Computed values

| Crystal | System | Method | Remark | Result |
|---|---|---|---|---|
| amorphous Si$_{40}$O$_{70}$ (SiOₓ, x = 1.75) | one Ar atom | transition-state theory on rev-vdW-DF2 on r2SCAN+rVV10 geometries | not checked against measurements; the glass is a bond-switching model; uncertain by an order of magnitude or more; a real film may be far more permeable | median log10 gas permeability over 5 cells (mol·m⁻¹·s⁻¹·Pa⁻¹, dilute limit, 200 °C) -27.0; median log10 gas permeability over 5 cells (mol·m⁻¹·s⁻¹·Pa⁻¹, dilute limit, 400 °C) -23.1; median log10 gas permeability over 5 cells (mol·m⁻¹·s⁻¹·Pa⁻¹, dilute limit, 900 °C) -19.2 |
| Al–CH$_{3}$CH(CH$_{2}$)CH$_{3}$ bond scission in Al(CH$_{3}$CH(CH$_{2}$)CH$_{3}$)2Cl* yielding Al(CH$_{3}$CH(CH$_{2}$)CH$_{3}$)Cl* and CH$_{3}$CH(CH$_{2}$)CH$_{3}$* on the Al/Ni-terminated NiAl(110) slab | - | rev-vdW-DF2 | - | stretched Al-C bond length in the TS geometry (bond breaking) 2.83 Å; magnitude of the TS imaginary frequency with the slab atoms held fixed 44 cm^-1; net Bader charge of the adsorbate at the transition state -0.27 e; ΔE$_{ZPE}$‡ for the forward reaction 0.00 eV |
| complex of one oxygen vacancy and 2 fluorine atoms near the a-SiO$_{2}$/a-InGaZnO$_{4}$ interface | d$_{int}$ = 5.6 Å (in a-SiO$_{2}$, from interface #1) | HSE06 | one site in one model; the defect moves or rebonds away from this site; not checked against measurements | E$_{b}$ relative to 2 free F atoms (positive if bound), at fixed charge q = +2 4.59 eV; −ΔE for the capture of 2 free F atoms, E$_{F}$ at the VBM of a-InGaZnO$_{4}$ 4.59 eV |
| SiCl$_{4}$ on clean amorphous InGaZnO$_{4}$ | undissociated, 0.86 molecules/nm² | rev-vdW-DF2//r2SCAN+rVV10 | not checked against measurements; one small patch, and a learned potential made the glass; at best metastable, as a reacted form is lower in r2SCAN+rVV10 | adsorption energy E$_{ads}$ (negative = exothermic) -1.00 eV |